* Ti6Ir2In in C2/m: r2SCAN meta-GGA iridium electric field gradient (Vzz) 11.3 ×10²¹ V/m², η of the EFG at Ir 0.55, absolute value of the nuclear quadrupole coupling constant of iridium 223 MHz, highest ν_NQR(Ir) 117 MHz
* Rb4AuBrCl2 in I4/mmm: r2SCAN+rVV10 gold electric field gradient (Vzz) 0.00 ×10²¹ V/m²